DFT results

H_i in a-In2O3, 180-atom model no. 1 by r2SCAN + transition-state theory (remark: a learned potential made the glass; the activation energy is too high, to judge by measurements) => log10 D (cm²/s) at 100 °C, q = +1 -17.1, log10 D (cm²/s) at 200 °C, q = +1 -14.0, log10 D (cm²/s) at 300 °C, q = +1 -11.9, log10 D (cm²/s) at 400 °C, q = +1 -10.5